Simulation summary

Crystal	Space group	System	Functional	Result
NbTiSn2Se8	C2/m	-	HSE06	computed band-gap energy 0.00 eV
TiReAs2	Pmc21	-	r²SCAN	V/N 16.2 Å³/atom
Cu3Mg	Pm-3m	-	HSE06	DOS near EF (about ±0.2 eV) 0.243 states/eV per atom
HfCrN	P4/nmm	+1% uniaxial strain along [001]	GGA-PBEsol	V/N 11.7 Å³/atom